Computed values

We ran PBEsol on Si₂GeSn in P3m1, no. 156 (-4.5% biaxial strain parallel to (0001)) and found that its density of states within about 0.2 eV of the Fermi energy is 0.388 states/eV per atom, its strain energy per atom is 36.98 meV per atom and its average in-plane normal stress (+ tensile, − compressive) is -4.197 GPa.
When Zn₃Mg₂O₅ in Imm2, no. 44 (+0.5% biaxial strain parallel to (001)) is calculated with PBEsol, the average electron effective mass is 0.24 m_0.
We ran BLYP on FeCoZnSi in F-43m (at 6 GPa) and found that its net magnetic moment μ is 0.9 μB/atom.
When BAlN₂ in P-4m2, no. 115 (-1% biaxial strain parallel to (001)) is calculated with PBEsol, the theoretical band gap E_g is 3.0 eV.